r2SCAN meta-GGA gives an O atom (neighbours Zn at 1.97 Å (which has 5 O), Zn at 2.00 Å (4 O), In at 2.12 Å (5 O), Ga at 2.18 Å (5 O); 3.47 Å from the defect) at an O vacancy (charge +1; the missing O was bonded to 2 In, 1 Ga and 1 Zn; nearest metals Zn at 2.2 Å, In at 2.3 Å, In at 2.3 Å, Ga at 2.5 Å and Zn at 3.3 Å) in amorphous InGaZnO4 (remark: a learned potential made the glass; the structure isn't a minimum in HSE06; it may ionize in a larger cell; this form is never the stable one in HSE06) a net s spin on the atom (in its PAW sphere) of 0.007 electrons and a net p spin on the atom (in its PAW sphere) of 0.053 electrons.